According to G0W0 from r²SCAN, KBa3Hf2Nb2O12 [P-4m2, No. 115] has a G0W0/r2SCAN relative band narrowing at EF of 5 %, an occupied band width W_occ (G0W0 starting from r²SCAN) of 0.34 eV and a G_0W_0(r²SCAN) QP spectral weight Z at the Fermi energy of 0.56.